With CCSD(T)//ωB97X-D3(BJ), we obtain for the gas-phase DEA channel InH2(PH3) + e⁻ → InH2⁻ + PH3 (remark: not checked against measurements) a thermochemical threshold energy at 0 K of -1.09 eV.